Calculated properties

Cr2InCl6 (10-11) (P-31m), 12.7 Å film
functional: r2SCAN
surface energy γ: 0.05 J/m²

TiNi2Cu (100) (Pmmn), 6.3 Å film
functional: EAM (force field)
surface energy γ: 1.67 J/m²

LaAg2Sn2 (100) (I4/mmm), 6.8 Å film
functional: r2SCAN
surface energy γ: 1.05 J/m²

Y5RuCu4 (110) (P4/mmm), 9.6 Å film
functional: PBEsol
surface energy γ: 1.26 J/m²

Po (001) (Pm-3m), 9.9 Å film
functional: r2SCAN
surface energy γ: 0.19 J/m²

LaGa6 (P4/nbm), (101) surface, 4.7 Å film
functional: PBEsol
surface energy γ: 0.88 J/m²

SrIrSi (001) (P213), 6.4 Å film
functional: HSEsol
remark: doubtful: it includes the strain energy of another functional's geometry
surface energy γ: 1.24 J/m²

ScCuIn (11-20) (P63/mmc), 6.7 Å film
functional: HISS
remark: doubtful: it includes the strain energy of another functional's geometry
surface energy γ: 1.48 J/m²

NbAu (100) (Cmme), 5.4 Å film
functional: SevenNet-l3i5 (machine-learned potential)
remark: doubtful
surface energy γ: 1.03 J/m²

Na2TaVSe4 (11-20) (P-6m2), 8.6 Å film
functional: MACE-MPA-0 (machine-learned potential)
surface energy γ: 0.53 J/m²

Au3Ag3In2 (P3m1), (11-20) surface, 5.9 Å film
functional: r2SCAN
remark: doubtful: it includes the strain energy of another functional's geometry
surface energy γ: 0.65 J/m²

Sr2Ca2Mg (110) (I4/mmm), 14.7 Å film
functional: r2SCAN
surface energy γ: 0.46 J/m²

Mg2RhSi (10-10) (P63/mmc), 7.2 Å film
functional: HISS
remark: doubtful: it includes the strain energy of another functional's geometry
surface energy γ: 1.73 J/m²

Fe4PtPd2Ni3 (110) (P4mm), 7.4 Å film
functional: HSE06
remark: doubtful: it includes the strain energy of another functional's geometry
surface energy γ: 1.75 J/m²

CrRu2 (C2/m), (001) surface, 6.0 Å film
functional: PBEsol
surface energy γ: 3.46 J/m²

SrRuSn3 (100) (I4mm), 9.6 Å film
functional: HSE06
remark: doubtful: it includes the strain energy of another functional's geometry
surface energy γ: 0.78 J/m²

VMo (110) (Fd-3m), 12.9 Å film
functional: PET-OMAD-S (machine-learned potential)
surface energy γ: 2.91 J/m²

CoNi2Zn (100) (I4/mmm), 7.1 Å film
functional: HSE06
remark: doubtful: it includes the strain energy of another functional's geometry
surface energy γ: 1.50 J/m²

LuScO3 (100) (Pnma), 5.6 Å film
functional: SevenNet-0 (machine-learned potential)
surface energy γ: 1.28 J/m²

W2RuNi (I4/mmm), (100) surface, 3.8 Å film
functional: PBEsol
surface energy γ: 3.23 J/m²

RbBS3 (001) (P21/c), 8.4 Å film
functional: HISS
remark: doubtful: it includes the strain energy of another functional's geometry
surface energy γ: 0.26 J/m²

Al2PSb (110) (I-42d), 4.1 Å film
functional: r²SCAN+D3(BJ)
surface energy γ: 0.75 J/m²

PbSn2Te3 (Immm), (100) surface, 11.2 Å film
functional: r2SCAN
surface energy γ: 0.32 J/m²

Sr6Zn5Al (100) (Cmmm), 8.1 Å film
functional: r²SCAN+D3(BJ)-ATM
surface energy γ: 0.71 J/m²